compound & symmetry & method & result \\
\hline
VNiPt & Pmmm, orthorhombic & DFT (r2SCAN) & average QTAIM charge of V 1.19 e; average QTAIM charge of Ni -0.25 e; average QTAIM charge of Pt -0.94 e \\
PrV₂Al₂₀ & Fd3̄m, cubic & DFT (r2SCAN) & average QTAIM charge of Pr 1.15 e; average QTAIM charge of V -0.33 e; average QTAIM charge of Al -0.02 e \\
Mg₃Ag₂In₃ & R32, rhombohedral & DFT (r2SCAN) & average QTAIM charge of Mg 1.52 e; average QTAIM charge of Ag -1.07 e; average QTAIM charge of In -0.80 e \\
SrRuRhGe₂ & I4̄m2, tetragonal & DFT (r2SCAN) & average QTAIM charge of Sr 1.41 e; average QTAIM charge of Ru -0.49 e; average QTAIM charge of Rh -0.66 e; average QTAIM charge of Ge -0.13 e \\
ordered Hg₀.₅Zn₀.₅Se₀.₅S₀.₅ & R3m, rhombohedral & r²SCAN+rVV10 & average QTAIM charge of Hg 0.55 e; average QTAIM charge of Zn 0.87 e; average QTAIM charge of Se -0.72 e; average QTAIM charge of S -0.70 e \\
TiTaN & Pnma, orthorhombic & DFT (r2SCAN) & average QTAIM charge of Ti 1.53 e; average QTAIM charge of Ta 0.32 e; average QTAIM charge of N -1.85 e \\
ScCo₂RuB & P4/mmm, tetragonal & DFT (r2SCAN) & average QTAIM charge of Sc 1.60 e; average QTAIM charge of Co -0.20 e; average QTAIM charge of Ru -0.70 e; average QTAIM charge of B -0.50 e \\
Ca₃IrSn₃ & C2/m, monoclinic & DFT (r2SCAN) & average QTAIM charge of Ca 1.38 e; average QTAIM charge of Ir -1.66 e; average QTAIM charge of Sn -0.82 e \\
Ag₆ReBr₁₂ & R3̄, rhombohedral & r²SCAN+rVV10 & average QTAIM charge of Ag 0.58 e; average QTAIM charge of Re 1.49 e; average QTAIM charge of Br -0.41 e \\
SrMgAu₄Al₂ & R3̄m, rhombohedral & DFT (r2SCAN) & average QTAIM charge of Sr 1.44 e; average QTAIM charge of Mg 1.63 e; average QTAIM charge of Au -1.55 e; average QTAIM charge of Al 1.57 e \\
KBaSiO₃(OH) & P2₁, monoclinic & DFT (r2SCAN) & average QTAIM charge of K 0.85 e; average QTAIM charge of Ba 1.64 e; average QTAIM charge of H 0.62 e; average QTAIM charge of Si 3.29 e; average QTAIM charge of O -1.60 e \\
InTiMoO₆ & P4₂nm, tetragonal & r²SCAN+U & average QTAIM charge of In 2.03 e; average QTAIM charge of Ti 2.43 e; average QTAIM charge of Mo 2.70 e; average QTAIM charge of O -1.19 e \\